| formula | space group | functional | mixing enthalpy with respect to F-43m GaP and F-43m GaN [meV per atom] |
|---|---|---|---|
| Ga4N3P | P-43m | PET-MAD-S 1.6 (machine-learned potential) | 210.2 |